First-principles data

| Crystal | Space group | Theory | Result |
|---|---|---|---|
| Na2LiSc3S6 | P2/m, No. 10 | HSE06 | theoretical band gap 0.97 eV |
| SrSbP | P4/nmm, No. 129 | PBEsol | lowest optical phonon at the zone centre (negative if imaginary) -75.86 cm⁻¹ |